Simulation summary

formula  space group  method  result
Cs2MoOF5  I4mm  DFT (PBEsol)  arithmetic mean of the Voigt and Reuss shear moduli 5.52 GPa; Hill-averaged Young's modulus 14.71 GPa; elastic stiffness constant C11 23.09 GPa; elastic stiffness constant C12 11.10 GPa; elastic stiffness constant C13 10.79 GPa; elastic stiffness constant C33 20.48 GPa
ordered AlP0.875As0.125  F-43m  PET-MAD-S 1.6+D3(BJ) (machine-learned potential)  arithmetic mean of the Voigt and Reuss shear moduli 47.00 GPa; Hill-averaged Young's modulus 118.0 GPa; elastic stiffness constant C11 122.1 GPa; elastic stiffness constant C12 59.72 GPa; elastic stiffness constant C44 61.85 GPa; polycrystalline Poisson's ratio ν (Hill average) 0.256
Hf4InGeN2  P-6m2  PET-OMat-S (machine-learned potential)  arithmetic mean of the Voigt and Reuss shear moduli 80.17 GPa; Hill-averaged Young's modulus 204.5 GPa; elastic stiffness constant C11 245.7 GPa; elastic stiffness constant C12 99.15 GPa; elastic stiffness constant C13 109.0 GPa; elastic stiffness constant C33 237.8 GPa
Rb2PbF2Cl2  I4/mmm  SevenNet-l3i5 (machine-learned potential)  arithmetic mean of the Voigt and Reuss shear moduli 11.19 GPa; Hill-averaged Young's modulus 28.66 GPa; elastic stiffness constant C11 56.41 GPa; elastic stiffness constant C12 13.89 GPa; elastic stiffness constant C13 7.59 GPa; elastic stiffness constant C33 33.28 GPa
NaB2NbO6  R-3  N12  arithmetic mean of the Voigt and Reuss shear moduli 38.30 GPa; Hill-averaged Young's modulus 94.05 GPa; elastic stiffness constant C11 205.0 GPa; elastic stiffness constant C12 16.51 GPa; elastic stiffness constant C13 18.25 GPa
GaAlBSb3  Imm2  DFT (PBEsol)  arithmetic mean of the Voigt and Reuss shear moduli 35.81 GPa; Hill-averaged Young's modulus 90.57 GPa; polycrystalline Poisson's ratio ν (Hill average) 0.265; calculated Vickers hardness (empirical relation) 5.407 GPa; polycrystalline longitudinal elastic wave velocity vl 4.624 km s⁻¹; transverse elastic wave velocity in the polycrystal 2.615 km s⁻¹
intermetallic ZrCdGa2  P4/mmm  SevenNet-l3i5 (machine-learned potential)  arithmetic mean of the Voigt and Reuss shear moduli 19.80 GPa; Hill-averaged Young's modulus 55.46 GPa; elastic stiffness constant C11 111.8 GPa; elastic stiffness constant C12 81.61 GPa; elastic stiffness constant C13 78.79 GPa; elastic stiffness constant C33 138.2 GPa
intermetallic LiZrPdGa  F-43m  PET-OMAD-S+D3(BJ) (machine-learned potential)  arithmetic mean of the Voigt and Reuss shear moduli 51.74 GPa; Hill-averaged Young's modulus 137.0 GPa; elastic stiffness constant C11 162.6 GPa; elastic stiffness constant C12 112.6 GPa; elastic stiffness constant C44 83.87 GPa; polycrystalline Poisson's ratio ν (Hill average) 0.324